First-principles data

At the r²SCAN+rVV10 level, C20H16Br2Fe2 (space group #14) shows a heat of formation of 0.06 eV per atom. According to r2SCAN meta-GGA, Ba2MgAg4Zn3 (space group #115) has a free-carrier plasma frequency of 4.62 eV, an RMS Fermi velocity of 6.46 ×10⁵ m/s, a resistivity–mean free path product (ρλ) of 16.4 ×10⁻¹⁶ Ω m², a smallest principal plasma frequency of 4.24 eV, a largest principal value of ω_p of 4.80 eV and a resistivity–mean free path product along the best axis of 15.0 ×10⁻¹⁶ Ω m². At the r²SCAN+rVV10 level, Rb3InPu3S8 (space group R-3m) shows a main component V_zz of the EFG tensor at Rb of -6.24 ×10²¹ V/m², a η_Q(Rb) of 0.41, a modulus of the rubidium nuclear quadrupole coupling e²Qq/h of 20.1 MHz, a highest Rb NQR frequency of 10.3 MHz, a main component V_zz of the EFG tensor at In of 0.53 ×10²¹ V/m² and a η_Q(In) of 0.00. According to r2SCAN meta-GGA, Au3Sn2Si (space group C2/c) has a D(E_F) of 0.36 per eV per atom. According to r2SCAN meta-GGA, SrCaCu2Ga2 (space group #164) has a worst-axis ρ_0λ of 22.1 ×10⁻¹⁶ Ω m². According to r2SCAN meta-GGA, LaMgCu (space group #189) has a real part ε_1 of the complex permittivity for 633 nm light of -9.2 and an absorptive part ε_2 of the complex permittivity for 633 nm light of 15. According to r2SCAN meta-GGA, RhPtAs (space group #216) has an interband contribution to ε_2 at 3 eV of 12 and an interband contribution to ε_2 at 5 eV of 9.7. At the r2SCAN meta-GGA level, BaSeF6 (space group R-3m) shows a m* of holes parallel to the (001) plane of 2.8 m_e and a m_h* (∥ c) of 31 m_e.